First-principles data

Sc2Ga2GeO8 (space group C2/m), neutral Ge-on-Ga antisite, 26-atom cell, from the pure elements | GGA-PBEsol | formation energy 2.28 eV